r²SCAN predicts that PdCuAu4 (space group C2/m) has an average Bader volume of Pd of 15.7 Å3, an average Bader volume of Cu of 11.7 Å3 and an average Bader volume of Au of 17.6 Å3.

r2SCAN+U gives PbCd2Ni6Te3O18 (space group P63/m) an occupation n_6s per Pb atom of 1.9, an occupied Pb 6s band centre relative to the VBM of -5.93 eV, an occupation n_6p per Pb atom of 0.8, an occupied Pb 6p band centre relative to the VBM of -3.37 eV, an occupation n_4d per Cd atom of 9.9 and an occupied Cd 4d band centre relative to the VBM of -6.61 eV.

r2SCAN+U gives CsNiGaF6 (space group Imma) a formation energy from the elements of -2.83 eV per atom.

r²SCAN gives CaCoZn3 (space group Cmcm) a formation energy from the elements of -0.15 eV per atom.

r2SCAN+U gives Sr3FeMoO7 (space group I4mm) a modulus of elasticity in shear of 66.0 GPa, a modulus of elasticity in tension of 169 GPa, a Poisson's ratio of 0.28, a calculated density of 5.40 g/cc, a hydrostatic bulk modulus of 128 GPa and an elastic anisotropy (universal index) of 0.24.

r²SCAN predicts that CaRuB (space group P-6m2) has an ε″ (interband, 0.5 eV) of 0.01, an ε″ (interband, 0.75 eV) of 0.25, an ε″ (interband, 1 eV) of 3.6, an ε″ (interband, 1.25 eV) of 9.8, an ε″ (interband, 1.5 eV) of 11 and an ε″ (interband, 2 eV) of 19.

r²SCAN gives LaNi4Sb2 (space group P42/mnm) a computed energy gap of 0.00 eV.

r²SCAN predicts that Zr3Si (space group Pnma) has a ρλ along the worst axis of 35.3 ×10⁻¹⁶ Ω m².